* an O vacancy with added 2 H near the interface of amorphous SiO2 on amorphous InGaZnO4, 0.7 Å into the amorphous InGaZnO4 from interface 2: r2SCAN (remark: one site in one model; a lower structure may be missing; the passivant doesn't stay bonded at the defect; includes a wider rearrangement of the stack; an unsure charge correction; its depth differs with its charge; not checked against measurements) energy gained by binding 2 separate interstitial H atoms from 4.1 Å into a-SiO₂ (positive if bound), EF at the top of the a-InGaZnO₄ valence band 1.60 eV, binding energy relative to 2 separated H interstitials 4.1 Å deep in amorphous SiO₂ (positive for binding), with the Fermi level at the a-InGaZnO₄ CBM 1.60 eV